DFT results

A surface Rh atom (bonded to 9 Rh, and to S of the adsorbate; 0.1 Å above the adsorbate-free surface's top heavy atom; one of 2 alike) beside intact adsorbed BuSH on adsorbate-free Rh (111) facet (at a coverage of 1.01/nm²) was studied in PBEsol ΔSCF on r2SCAN+rVV10 geometries (remark: its lab check passed, but had no case like this; at best metastable, as a reacted form is lower), where its Fermi-referenced Rh 3d5/2 XPS binding energy calibrated to a single measured peak equals 307.04 eV and its Rh 3d5/2 chemical shift referenced to the substrate's own Rh 3d5/2 line equals -0.17 eV.